Computed values

## ordered AlP$_{0.5}$As$_{0.25}$Sb$_{0.25}$ [Amm2]
GFN1-xTB (tight binding) results
cell volume per atom: 22 Å3/atom